[r2SCAN] cubic Ba2YPaO6 in Fm-3m: electronic part of the relative permittivity (εel) = 4.05, wavenumber of the lowest optical phonon at the Γ point = -152 cm-1, frequency of the highest optical mode at the Γ point (LO–TO splitting included) = 783 cm-1